DFT results

low-density non-crystalline InGaZnO₄ (mass density 5.24 g/cm³), O vacancy (charge +1; the missing O was bonded to 1 Ga and 2 Zn; nearest metals Ga at 1.5 Å, Zn at 1.8 Å, Zn at 2.1 Å, Zn at 3.4 Å and Ga at 3.6 Å); LAK on r²SCAN geometries (remark: not checked against measurements; a learned potential made the glass; this form is never the stable one in HSE06); root-mean-square width of the entire electron spin resonance spectrum arising from indium, gallium and hydrogen hyperfine interactions: 39.3 mT; root-mean-square width of the entire electron spin resonance spectrum arising from indium, gallium and hydrogen hyperfine interactions (neglecting the nucleus that broadens it most): 12.3 mT; fractional spin participation ratio in a supercell of approximately 170 atoms: 0.047